Calculated properties

Within r2SCAN, LiAg2In2 in R-3m (remark: doubtful: the cell and its end members may not have kept one structure) is found to have a Li3In2–Ag3In2 mixing energy (R-3m endmembers as reference) of -38.26 meV atom⁻¹.